Calculated properties

Task: estimate the HSE06 result for Mg2TlAl2 (P2/m, monoclinic).
Answer: energy of formation 0.03 eV per atom

Task: estimate the OFR2 result for Sc3Au2In (P4/mmm).
Answer: energy of formation -0.72 eV per atom

Q: What does HSE06 give for Hf4Pt3Au (Pm, monoclinic)?
A: The energy of formation is -1.10 eV per atom.

Task: estimate the r2SCAN+rVV10 result for PtCuNi (P3m1, trigonal) (remark: doubtful: it includes the strain energy of another functional's geometry).
Answer: energy of formation 0.05 eV per atom

Q: What does optB88-vdW give for PdSe2 (P63/mmc, hexagonal) (remark: doubtful: it includes the strain energy of another functional's geometry)?
A: The energy of formation is -0.01 eV per atom.

Q: What does PBEsol give for SrHfP2O8 (P-3, trigonal)?
A: The energy of formation is -2.94 eV per atom.

Q: What does r2SCAN+rVV10 give for SbSe2 (C2/m, monoclinic) (C2/m before relaxation) (remark: doubtful: it includes the strain energy of another functional's geometry)?
A: The energy of formation is -0.24 eV per atom.

Task: estimate the RPA@r2SCAN result for SrO (P63/mmc, hexagonal).
Answer: energy of formation -2.94 eV per atom
As measured, SrO (Fm-3m) has a formation enthalpy of -141.1 kcal/mol, or -3.059 eV/atom (298 K).

Q: What does r2SCAN give for Ga3Al5PAs7 (Pm, monoclinic)?
A: The energy of formation is -0.57 eV per atom.

Q: What does TM give for PdPtSi2 (Pmc21, orthorhombic)?
A: The energy of formation is -0.65 eV per atom.

Q: What does vdW-DF-cx give for Sn2Ge6Se6TeS (Imm2, orthorhombic) (remark: doubtful: it includes the strain energy of another functional's geometry)?
A: The energy of formation is -0.31 eV per atom.

Q: What does r2SCAN give for Hf3Sn5C4S2O2 (Pm, monoclinic) (remark: doubtful: it includes the strain energy of another functional's geometry)?
A: The energy of formation is -0.48 eV per atom.